Computed values

La<sub>2</sub>Ni<sub>3</sub>Ga<sub>2</sub> (space group P2<sub>1</sub>/m), neutral La vacancy (12-fold site), 28-atom supercell / r2SCAN+rVV10 / average DOS within approximately ±0.4 eV of the Fermi level 0.607 states/eV per atom